crystal, space group, case, theory, remark, result
a-InGaZnO (In:Ga:Zn = 3:2:1), -, "O atom (bonded to 1 In and 2 Ga; 3.90 Å from the defect) at interstitial H (charge +1; as a hydroxyl; nearest metals In at 2.6 Å, In at 2.7 Å, In at 2.7 Å, Ga at 2.8 Å and In at 3.0 Å)", r2SCAN, such values missed their lab check; a learned potential made the glass, ¹⁷O QCC (C_Q) 5.53 MHz; electric field gradient asymmetry parameter 0.56
RuO4 on the Si0.5Ge0.5(100) surface bearing OH on Si and H on Ge of every dimer in the alternate-side configuration, -, "adsorbed as the whole molecule, 0.82 per square nanometre", r2SCAN+rVV10, "not checked against measurements; one random arrangement of the alloy; at best metastable, as a reacted form is lower in r2SCAN+rVV10; a bond of the surface opens", "adsorption energy, defined as E(adsorbate/surface) − E(surface) − E(free adsorbate) -2.47 eV"
elementary step CH3OH* → CH3* + OH* over Ru(10-15) at a (Cp) precoverage of 1.8 per nm², -, lateral cell area: 1.69 nm², optB88-vdW//rev-vdW-DF2, the same calculation in rev-vdW-DF2 missed its lab check on clean surfaces' barriers, activation energy from the adsorbed reactant 1.41 eV; reverse Ea relative to isolated adsorbed products 2.96 eV; apparent activation energy relative to the gas-phase reactant 0.55 eV
formation of Mo(C2H5)(C6H6)I(CO)2 from Mo(C6H6)(CO)2 and CH3CH2I by gas-phase oxidative addition, -, -, r2SCAN-D4//ωB97X-D3(BJ), the same calculation in ωB97M-V missed its lab check on transition metals' reaction enthalpies; the path may end in a higher isomer of the product, molar reaction enthalpy ΔrH at T = 298 K -139.8 kJ mol⁻¹
magnesium oxide MgO, -, "Pt-for-Mg substitution, total spin moment of 2 μB in the 0 charge state and 1 μB in the -1 charge state", r2SCAN, such values missed their lab check, "ΔE_rel at q = 0, initial geometry q = -1 1.45 eV; HR factor, q = 0, starting at the q = -1 geometry 26; ħΩ (charge 0, 0/-1 configuration coordinate) 48 meV; ΔE_rel at q = -1, initial geometry q = 0 1.45 eV; HR factor, q = -1, starting at the q = 0 geometry 26; ħΩ (charge -1, 0/-1 configuration coordinate) 49 meV"
wurtzite BeO, P63mc, "B on Be's site next to Li on Be's site, charge 0, atom: B with 4 O at 1.45 to 1.53 Å, part of the defect", PBEsol ΔSCF on r2SCAN geometries, "such values missed their lab check, which had only other elements", ΔEB(B 1s) relative to B_Be (q = +1) -0.74 eV
aqueous Br2 oxidizing the Si-Si bond of the silicon model cluster SiH3-SiH3, -, "single-step oxidation in 1 M etchant, 3 extra water molecules treated explicitly", PBE0-D3(BJ)/SMD//B3LYP-D4, this method missed its lab check; the change with temperature is unreliable, log10 of the Eyring rate constant per bond (s⁻¹) at 80 °C and 1 M etchant 2.3
baddeleyite (ZrO2), -, "Pt-for-Zr substitution, spin magnetic moments of 1 and 0 μB in charge states -3 and -4, respectively, metastable in charge state -4", HISS, one charge is never the lowest (negative U); it has rearranged away from the named sites; this method missed its lab check, E(-4/-3) - E_VBM 5.39 eV; E_CBM - E(-4/-3) 0.75 eV
monoclinic HfO2, P21/c, "Sc on Hf's site next to Si on Hf's site, charge -2, spin 1/2, about C1 symmetry, nucleus: Si with 3 O at 1.66 to 1.68 Å, part of the defect and with the most spin", r2SCAN on HSE06 geometries, the isotropic part lacks core polarization, Fermi-contact hyperfine coupling a for silicon-29 -1625 MHz; axial component b of the ²⁹Si hyperfine tensor (A∥ = a + 2b) -60.4 MHz
gaseous SnCl4(thf), -, name: tetrachloro(tetrahydrofuran)tin, binary-encounter-Bethe (BEB) theory on G0W0 levels//ωB97X-D3(BJ), not checked against measurements, "rate coefficient for ionization by electron impact (Maxwell–Boltzmann distribution, k_BT_e = 2 eV) 4.9e-16 m³/s; rate coefficient for ionization by electron impact (Maxwell–Boltzmann distribution, k_BT_e = 3 eV) 4.9e-15 m³/s; rate coefficient for ionization by electron impact (Maxwell–Boltzmann distribution, k_BT_e = 5 eV) 3.6e-14 m³/s; rate coefficient for ionization by electron impact (Maxwell–Boltzmann distribution, k_BT_e = 10 eV) 2e-13 m³/s"
α-cristobalite SiO2(101) surface with 4.9 single silanol groups per nm², -, "band of the bend of SiH bonded to two N and O (the higher in wavenumber of 2 such; one mode per cell) at the reacting site after the step O-SiMe3* + SiH(NMe2)3 → O-SiH(NMe2)2* + SiMe3(NMe2) (earlier: SiMe3(NMe2) binds at O-H and loses NMe2 as HNMe2), A_cell = 1.6 nm²", r2SCAN+rVV10, not checked against measurements; the product may have lower forms, IR band intensity per simulation cell (electric field along the surface normal) 5.3 km/mol
reaction HCOOH* → HCO* + OH* on Rh(111) precovered with 1.3 hfac per nm², -, "1.57 nm² cell, hfac: hexafluoroacetylacetonate", optB88-vdW//rev-vdW-DF2, "the same calculation in rev-vdW-DF2 missed its lab check on clean surfaces' barriers; the barrier may be too high, as the path starts above the reactants' lowest state", activation energy from the adsorbed reactant 0.58 eV; reverse Ea relative to isolated adsorbed products 0.63 eV